First-principles data

Task: estimate the r2SCAN, with a core hole result for CuAsTe (space group Pnma).
Answer: mean EB(Te 3d5/2) with the core hole included 572.93 eV and maximum Te 3d5/2 BE difference between sites 0.00 eV